Calculated properties

methylated amorphous SiO2 (a model of SiOCH), with 2.8 Si-CH3 and 1.4 OH per nm², reaction O-H* + AlH3(NMe3) → O-AlH2(NMe3)* + H2 (AlH3(NMe3) = trihydrido(trimethylamine)aluminium), 1.45 nm² cell by ωB97M-V//r2SCAN+rVV10 (remark: r2SCAN+rVV10 missed its lab check on barriers; one patch of a glass that a learned potential made; the slab may have a lower form) → activation barrier relative to the adsorbed state 0.61 eV, apparent barrier (transition state vs. separated reactants) -0.19 eV